Simulation summary

Calculations on the transition state of the gas-phase protolysis Pt(CH3)3Cp + HI → Pt(CH3)2CpI + CH4 (singlet path, step 2 of 2) with ωB97X-D3(BJ) yield a platinum–carbon distance for the bond that the reaction cleaves of 2.59 Å, a Pt-C MBO (bond broken on reaction) of 0.32, a hydrogen–iodine distance for the bond that the reaction cleaves of 2.74 Å, a H-I MBO (bond broken on reaction) of 0.12, a Pt-I bond distance (bond that forms during the reaction) of 3.64 Å and a Pt-I Mayer bond order (bond formed by the reaction) of 0.23.